Q: What does Boltzmann equation in the hybrid HSE06 give for CdSe$_2$Zn in I-42d, no. 122 (temperature: 300)?
A: The average lattice thermal conductivity at room temperature (HSE06) is 6.6 W/m-K, the lowest directional lattice thermal conductivity at room temperature from the Boltzmann transport equation with HSE06 is 6.39 W/m-K, the anisotropy factor κ$_{lat}$(max)/κ$_{lat}$(min) at room temperature from the BTE with the HSE06 hybrid functional is 1.06, the average phonon linewidth-to-frequency ratio at room temperature from the Boltzmann transport equation with HSE06 is 1.61 % and the HSE06 BTE fraction of phonon thermal conductivity arising from intermode tunneling at room temperature is 2.02 %.

Task: estimate the r2SCAN result for BaGa$_4$O$_7$ in C2/c, no. 15.
Answer: B$_0$ 96 GPa